ordered In0.25Al0.75As (No. 215), F atom occupying an As lattice site, ordered alloy, under the most favorable growth conditions for the defect, Δμ_F = -5.01 eV and Δμ_As = -0.78 eV relative to the elemental phases | r2SCAN with HSE06 band edges (remark: an unsure finite-size correction; not checked against measurements) | E_f(q = -3, EF = E_VBM) 9.29 eV | E_f(q = -4, EF = E_VBM) 11.91 eV
ordered AlSb0.125As0.875 (No. 216), H atom occupying a Sb lattice site, ordered alloy, under the most favorable growth conditions for the defect, Δμ_H = -0.71 eV and Δμ_Sb = -0.54 eV relative to the elemental phases | r2SCAN with HSE06 band edges (remark: not checked against measurements) | E_f(q = +2, EF = E_VBM) 1.53 eV | E_f(q = +1, EF = E_VBM) 2.29 eV | E_f(q = 0, EF = E_VBM) 2.84 eV | E_f(q = -1, EF = E_VBM) 4.52 eV | E_f(q = -2, EF = E_VBM) 6.22 eV | ΔHf (EF = E_VBM + Eg/2) 2.84 eV
ordered Ga0.75Al0.25P (No. 215), Gd atom occupying an Al lattice site, ordered alloy, under the most favorable growth conditions for the defect, Δμ_Gd = -3.63 eV and Δμ_Al = -1.43 eV relative to the elemental phases | r2SCAN with HSE06 band edges (remark: not converged with the cell's size; the guest's 4f shell is frozen; not checked against measurements) | E_f(q = +1, EF = E_VBM) 2.89 eV | E_f(q = 0, EF = E_VBM) 2.67 eV | ΔHf (EF = E_VBM + Eg/2) 2.67 eV
magnesium aluminium oxide spinel, Co at an interstitial site, Δμi = 0 for all elements, relative to the elemental phases | HSE06 (remark: a lower state may be missing; a hybrid suits this metal reservoir poorly; not checked against measurements) | E_f(q = -1, EF = E_VBM) 13.57 eV
ordered Mg0.5Zn0.5Se (No. 115), Te atom occupying a Se lattice site, ordered alloy, under the most favorable growth conditions for the defect, Δμ_Te = 0 eV and Δμ_Se = -0.59 eV relative to the elemental phases | r2SCAN+rVV10 with HSE06 band edges (remark: an unsure finite-size correction; not checked against measurements) | E_f(q = +3, EF = E_VBM) 0.98 eV